Simulation summary

HfSiO4 (amorphous), reaction Si-O + H2S → Si-SH + H-O of one molecule with one Si-O bond, for the bond with the lowest-lying transition state identified by rev-vdW-DF2 on r²SCAN+rVV10 geometries (remark: barely checked against measurements; a learned potential made the glass; probably about 0.2 eV too low, to judge by coupled cluster on molecules; the search is unsure in glasses with a metal; the molecule may have easier ways to react; the attacked bond doesn't fully break; a higher saddle may lie on the way; includes the molecule's move from another atom, where it may react more easily) → energy barrier relative to the most stable pre-reaction complex at the bond 0.57 eV
otherwise bare InN(11-20), reaction H2(g) + Cl* → H* + HCl(g) (exchange with a surface group; the molecule's H atom bonds to the surface group's Cl atom, and the rest of the molecule stays on the surface) at a surface In atom, H adsorbed on a neighbouring N atom, 1.40 nm² slab cell by RPBE//r²SCAN+rVV10 (remark: not checked against measurements; the saddle covers only part of the step) → activation energy with respect to the adsorbed reactant 0.79 eV, E_TS − E(separated reactants) 0.84 eV, overall kinetic barrier for reaction and desorption (largest cumulative climb between any state and a later one) 1.03 eV
bare Si(111), with adatoms and rest atoms (2×2), etch step CH2F2(g) → CH2F (on 1 Si) + F (on 1 Si) (CH2F2 breaking its C-F bond), 1.54 nm² cell by HSE06-D3(BJ)//r²SCAN+rVV10 (remark: not checked against measurements) → reaction barrier with respect to the adsorbed reactant 0.82 eV, E_TS − E_separated reactants 0.56 eV, reverse activation energy 3.86 eV, highest overall barrier between any state and a later state on the energy profile 0.82 eV
clean InAs(110), reaction NH3(g) → NH2* + H* (dissociative adsorption; NH2 goes to the In atom and H to the As atom) at two bonded surface atoms (bare In and bare As), 1.57 nm² cell by RPBE//r²SCAN+rVV10 (remark: r2SCAN+rVV10 missed its lab check on barriers) → activation energy with respect to the adsorbed reactant 2.03 eV, E_TS − E(separated reactants) 1.41 eV, reverse activation energy 0.41 eV
bare InSb(110) surface, reaction AsH2C(CH3)3(g) → AsHC(CH3)3* + H* (dissociative adsorption; AsHC(CH3)3 goes to the In atom and H to the Sb atom) at two bonded surface atoms (bare In and bare Sb), 1.80 nm² slab cell by rev-vdW-DF2//r²SCAN+rVV10 (remark: r2SCAN+rVV10 missed its lab check on barriers) → activation energy with respect to the adsorbed reactant 1.25 eV, E_TS − E(separated reactants) 0.53 eV, reverse activation energy 0.98 eV
mono-H diamond(100)-(2×1), one H per dimer atom, etch step (*C)2(*CH)CH + H(g) → (*C)2CH2 + *CH• (H• breaking the C-C dimer bond), lateral cell area of 1.01 nm² by ωB97M-V//r²SCAN+rVV10 (remark: r2SCAN+rVV10 missed its lab check on barriers; its electronic state is in doubt; semilocal DFT tends to lower or remove radicals' barriers) → reaction barrier with respect to the adsorbed reactant 1.67 eV, highest overall barrier between any state and a later state on the energy profile 1.74 eV
fluorinated α-Al2O3(0001), with 10.2 F per nm², ligand transfer F* + Al(CH3)3 → CH3* + AlF(CH3)2, which hands CH3 to a top Al atom (originally bonded to 2 O and 2 F; already with 1 CH3 in place of as many F), 1.37 nm² cell by HSE06-D3(BJ)//r²SCAN+rVV10 (remark: r2SCAN+rVV10 missed its lab check on barriers; a higher saddle may lie on the way; a lower path may exist; the saddle may be that of another motion; the starting surface has a lower form) → reaction barrier with respect to the adsorbed reactant 0.88 eV, E_TS − E_separated reactants -0.51 eV
hydroxylated m-HfO2(-111) (2.3 terminal OH nm⁻², 2.3 bridging OH nm⁻²), reaction O-H* + VCl4 → O-VCl3* + HCl (first ligand exchange), 1.31 nm² slab cell by HSE06-D3(BJ)//r²SCAN+rVV10 (remark: r2SCAN+rVV10 missed its lab check on barriers; a higher saddle may lie on the way; a lower path may exist; no saddle was found; other bonds change too) → activation energy from the start of the reaction path 2.25 eV
β-Si3N4(0001) with 6.0 NH2 and 6.0 NH per nm², etch step (*N)2(*NH)Ge(NH2) + HCl(g) → (*N)2(*NH)GeCl + NH3(g) (HCl replacing NH2; Ge in place of the reacting Si atom), 1.50 nm² cell by HSE06-D3(BJ)//r²SCAN+rVV10 (remark: r2SCAN+rVV10 missed its lab check on barriers; a higher saddle may lie on the way; a proton is already shared or passed in the adsorbed state; the saddle covers only a later part of the step) → reaction barrier measured from the adsorbed initial state 1.39 eV, overall barrier height (greatest energy of any state above any preceding one, desorption steps included) 1.39 eV
α-cristobalite SiO2(101) with 4.9 single silanols per nm², reaction O-GeH3* + H2O → O-GeH2(OH)* + H2 (co-reactant's ligand exchange; following O-H* + Ge2H6 → O-GeH3* + GeH4; the grafted Ge is bonded to one O of the surface; GeH3 = germyl), 1.63 nm² cell by r²SCAN+rVV10 (remark: this method missed its lab check on barriers) → ΔE‡ relative to the adsorbed reactants 1.73 eV, barrier height measured from the separated reactants 1.00 eV, reverse activation barrier E_a,r with respect to the adsorbed products 1.70 eV
bare Ni(100), etch step XeF2(g) → F (on 2 Ni) + XeF (on 2 Ni) (XeF2 breaking its Xe-F bond), 0.96 nm² cell by r²SCAN+rVV10 (remark: not checked against measurements; no saddle was found) → activation energy from the initial state 0.00 eV
otherwise hydrogen-terminated Si(110) surface, reaction C2H2(g) → C2H2* (addition to dangling bonds; one C atom bonds to each site) at two top atoms that face each other across a trough (bare Ge and bare Ge), 1.25 nm² slab cell by RPBE//r²SCAN+rVV10 (remark: r2SCAN+rVV10 missed its lab check on barriers; a lower path may exist) → activation energy with respect to the adsorbed reactant 0.17 eV, E_TS − E(separated reactants) 0.27 eV, reverse activation energy 1.73 eV, energetic span δE, max(E_j − E_i) with state j after state i 0.27 eV